DFT results

| crystal | space group | case | method | remark | result |
|---|---|---|---|---|---|
| NbPdTa | P4/mbm, no. 127 | superlattice period 1 + 1 | DFT-HSE06 | doubtful: it includes the strain energy of another functional's geometry | formation energy -0.14 eV per atom |
| Ag4BaCaGe4 | P4/mmm, no. 123 | superlattice period 1 + 1 | DFT-PBEsol | - | density of states within about 0.4 eV of the Fermi level 0.342 states/eV per atom |
| GeSiWZr2 | Pmc21, no. 26 | superlattice period 2 + 2 | WC | - | density of states within about 0.4 eV of the Fermi level 0.368 states/eV per atom |
| AlNi2Ta | Fm-3m, no. 225 | - | PET-OMat-S (machine-learned potential) | - | bulk modulus 195 GPa |
| PbSnZr6 | P-6m2, no. 187 | superlattice period 1 + 1 | r2SCAN+rVV10 | - | calculated band gap 0.00 eV |
| Ta2Ti2WRu3 | P4/mmm | 4 + 4 superlattice | DFT-r2SCAN | - | volume 15.4 Å³ per atom |
| Bi2Po2S | - | free-standing 2D crystal, 180°-twisted bilayer, Po-on-Po stacking | HSE06+D3 | - | calculated smallest direct gap 1.123 eV; binding energy of the two layers 0.186 J/m² |
| CMoV | P3m1, no. 156 | superlattice period 1 + 1 | v2-sregTM | - | density of states within about 0.4 eV of the Fermi level 0.495 states/eV per atom |
| TaNbPt2Se6Te2 | P3m1 | 1 + 1 superlattice | HISS | - | density of states within about 0.4 eV of the Fermi level 0.271 states/eV per atom |
| KNaPo | P4/nmm, no. 129 | - | DFT-HSE06 | - | median energy of the optical transitions 4.994 eV |
| AgAuBr2CuI2 | C2, no. 5 | superlattice period 1 + 1 | WC | - | density of states within about 0.4 eV of the Fermi level 0.741 states/eV per atom |
| Ru2Si | Pnma, no. 62 | - | DFT-r2SCAN | - | volume 13.0 Å³ per atom |
| ordered Ta0.5Nb0.5S2 | P-3m1, no. 164 | superlattice period 2 + 2 | rVV10 | - | bulk modulus 53 GPa |
| CdHgMgSe4Zn | Pm, no. 6 | superlattice period 2 + 2 | PET-OMAD-S (machine-learned potential) | - | shear modulus (Hill average) 15.91 GPa; Young's modulus (Hill average) 43.24 GPa; Poisson's ratio (Hill average) 0.359; longitudinal speed of sound in a polycrystal 3.569 km/s; transverse speed of sound in a polycrystal 1.673 km/s; elastic Debye temperature 188.7 K |
| Pb2Bi2S5 | - | sheet, two layers, parallel, S over Bi | rev-vdW-DF2 | - | binding energy of the two layers 0.263 J/m² |
| Cr2Se2Te2Ti | P21/m, no. 11 | superlattice period 2 + 2 | DFT-PBEsol | - | volume 20.9 Å³ per atom |